First-principles data

Formula  Symmetry  Theory  Remark  ω_max(Γ) [1/cm]
Cu1 Ge1 Zr1  P63/mmc  HSE06  without LO-TO splitting  265